{"compound": "AlB2-type HfB₂", "method": "DFT (LDA)", "density of electronic states g(E) within roughly 0.4 eV on either side of the Fermi level [states/eV per atom]": 0.099}
{"compound": "W-Mo-Co compound WMo₃Co₄", "space_group": "P6̄m2, No. 187", "system": "Pt at the Co position (PtCo) (next to 6 Co, 3 Mo and 3 W), 25% Pt", "method": "DFT (PBEsol)", "remark": "doubtful", "density of electronic states g(E) within roughly 0.4 eV on either side of the Fermi level [states/eV per atom]": 1.090, "total spin magnetic moment of the cell [μ_B]": 1.091, "maximum local spin moment [μ_B]": 0.480}
{"compound": "CsCu₄As₃ (cesium copper arsenide)", "space_group": "P4/mmm, No. 123", "method": "BLYP", "density of electronic states g(E) within roughly 0.4 eV on either side of the Fermi level [states/eV per atom]": 0.519}
{"compound": "NbWS₃Te", "space_group": "P3m1, No. 156", "system": "neutral W-site vacancy (VW), 24-atom cell", "method": "PBE+D3(BJ)", "density of electronic states g(E) within roughly 0.4 eV on either side of the Fermi level [states/eV per atom]": 0.803}
{"compound": "MoTaS₂Se₂", "space_group": "P6̄m2, No. 187", "system": "neutral antisite Mo on the Ta sublattice (MoTa), 24-atom cell", "method": "DFT (PBE)", "remark": "doubtful", "density of electronic states g(E) within roughly 0.4 eV on either side of the Fermi level [states/eV per atom]": 0.323}
{"compound": "HfZr₄N₅ (hafnium zirconium nitride)", "space_group": "C2/m, No. 12", "system": "neutral Zr-site vacancy (VZr) (site 2 of 2), 30-atom cell", "method": "rev-vdW-DF2", "density of electronic states g(E) within roughly 0.4 eV on either side of the Fermi level [states/eV per atom]": 0.271}
{"compound": "Ni2Al5", "space_group": "P63/mmc", "system": "Ag substituting for Ni (9-fold site), 1 in 8", "method": "SCAN", "density of electronic states g(E) within roughly 0.4 eV on either side of the Fermi level [states/eV per atom]": 0.328}
{"compound": "L21 Ni₂MnSn", "system": "Mg at the Mn position (MgMn), 25% Mg", "method": "DFT (PBE)", "density of electronic states g(E) within roughly 0.4 eV on either side of the Fermi level [states/eV per atom]": 0.587, "spin polarization near the Fermi level [%]": -17.39, "total spin magnetic moment of the cell [μ_B]": 11.59, "maximum local spin moment [μ_B]": 3.418}
{"compound": "rocksalt ZrN", "space_group": "Fm3̄m, No. 225", "system": "neutral interstitial B (Bᵢ), 32-atom cell", "method": "DFT (LDA)", "density of electronic states g(E) within roughly 0.4 eV on either side of the Fermi level [states/eV per atom]": 0.285}
{"compound": "Zr₂SSe₂Te", "space_group": "P3m1, No. 156", "system": "Bi at the Se position (BiSe) (site 4 of 4), 1 in 12", "method": "vdW-DF-cx", "remark": "doubtful", "density of electronic states g(E) within roughly 0.4 eV on either side of the Fermi level [states/eV per atom]": 0.468}
{"compound": "WS3", "space_group": "Imma", "system": "neutral Li interstitial, 32-atom cell", "method": "DFT (PBEsol)", "density of electronic states g(E) within roughly 0.4 eV on either side of the Fermi level [states/eV per atom]": 0.492}
{"compound": "SrGaAl₂Si (strontium gallium aluminum silicide)", "space_group": "P3̄m1, No. 164", "method": "DFT (PBE)", "density of electronic states g(E) within roughly 0.4 eV on either side of the Fermi level [states/eV per atom]": 0.320}
{"compound": "HfWO₄ (hafnium tungsten oxide)", "space_group": "Cmmm, No. 65", "system": "Ta at the W position (TaW), 1 in 4", "method": "WC", "density of electronic states g(E) within roughly 0.4 eV on either side of the Fermi level [states/eV per atom]": 0.504}
{"compound": "AgO (silver oxide)", "space_group": "P4₂/mmc, No. 131", "system": "B at the O position (BO), under -0.8% of biaxial strain in the (001) plane, 5% B", "method": "DFT (PBEsol)", "density of electronic states g(E) within roughly 0.4 eV on either side of the Fermi level [states/eV per atom]": 0.452}
{"compound": "Si₆C₅Ge", "space_group": "Pmm2, No. 25", "system": "neutral antisite C on the Si sublattice (CSi) (site 2 of 4), 48-atom cell", "method": "DFT (r2SCAN)", "density of electronic states g(E) within roughly 0.4 eV on either side of the Fermi level [states/eV per atom]": 0.065}
{"compound": "PtPdSi (platinum palladium silicide)", "space_group": "I4̄m2, No. 119", "method": "DFT (PBE)", "density of electronic states g(E) within roughly 0.4 eV on either side of the Fermi level [states/eV per atom]": 0.393}
{"compound": "Li-In compound LiIn", "space_group": "Pm3̄m, No. 221", "method": "DFT (r2SCAN)", "density of electronic states g(E) within roughly 0.4 eV on either side of the Fermi level [states/eV per atom]": 0.290}
{"compound": "CdPd7Si4", "space_group": "P1", "system": "close pair", "method": "DFT (PBE)", "remark": "doubtful: the cells may differ in a second way, such as a distortion that only some of them made, so their differences needn't come from the stated change", "density of electronic states g(E) within roughly 0.4 eV on either side of the Fermi level [states/eV per atom]": 0.275}
{"compound": "Ni2In3", "space_group": "P-3m1", "method": "DFT (LDA)", "density of electronic states g(E) within roughly 0.4 eV on either side of the Fermi level [states/eV per atom]": 0.366}
{"compound": "Au2Bi", "space_group": "Fd-3m", "system": "Cd substituting for Au, 6.25% Cd", "method": "DFT (r2SCAN)", "density of electronic states g(E) within roughly 0.4 eV on either side of the Fermi level [states/eV per atom]": 0.259}
{"compound": "Rh-Pt compound RhPt₂", "space_group": "P3̄m1, No. 164", "system": "under +1.5% of biaxial strain in the (0001) plane ({111} on the underlying cubic axes)", "method": "DFT (PBEsol)", "density of electronic states g(E) within roughly 0.4 eV on either side of the Fermi level [states/eV per atom]": 1.674}
{"compound": "Ti-Al compound TiAl", "space_group": "P6̄m2, No. 187", "system": "neutral interstitial N (Nᵢ), 36-atom cell", "method": "DFT (PBE)", "density of electronic states g(E) within roughly 0.4 eV on either side of the Fermi level [states/eV per atom]": 0.994}
{"compound": "HfTaB₄ (hafnium tantalum boride)", "space_group": "Immm, No. 71", "method": "DFT (r2SCAN)", "density of electronic states g(E) within roughly 0.4 eV on either side of the Fermi level [states/eV per atom]": 0.218}
{"compound": "Zr₃CN", "space_group": "R3c, No. 161", "system": "neutral interstitial N (Nᵢ), 30-atom cell", "method": "DFT (PBE)", "density of electronic states g(E) within roughly 0.4 eV on either side of the Fermi level [states/eV per atom]": 0.511}